According to r²SCAN, Ta3NbTi2C6 (space group P3m1) has an electron-phonon resistivity at 300 K of 22.7 uOhm cm.
At the r²SCAN level, Na2ThP2 (space group P-3m1) (+4.5% uniaxial strain along [0001]) (remark: without LO-TO splitting) shows a highest optical phonon frequency at Γ of 268 cm-1.
According to vdW-DF-C09, ZnAl2SeTe3 (space group P1) (-1.5% uniaxial strain along [001]) has an E_strain of 1.073 meV atom⁻¹ and an axial stress under uniaxial loading (tensile positive) of -0.835 GPa.
According to r²SCAN, Cs2Li2SnO4 (space group C2/m) has a formation energy of -1.77 eV per atom.
According to SCAN+rVV10, ordered Ti3In0.5Ga0.5 (space group P-6m2) (on the lattice of Ti6InBi) has a DOS within ~0.2 eV of EF of 0.901 states/eV per atom.
At the r²SCAN level, Mn3Ge (space group Fm-3m) (remark: without LO-TO splitting) shows a highest optical phonon frequency at Γ of 234 cm-1.
According to GGA-PBEsol, NaAuSrSe2 (space group P2/c) has a me* of 0.43 m_e.
At the PET-OMat-S (machine-learned potential) level, Co4Ni2Al5In (space group I4/mmm) shows a G_VRH of 66.32 GPa, a Young's modulus E in the Hill approximation of 174.7 GPa, a maximum zone-centre phonon frequency ω_max of the modelled cell of 353.6 cm-1, a formation energy referenced to the P4/mmm phases of Co2NiAl3 and Co2NiIn3 of 43.31 meV atom⁻¹, a Poisson's ratio (Hill) of 0.317 and an isotropic aggregate VP of 6.068 km s⁻¹.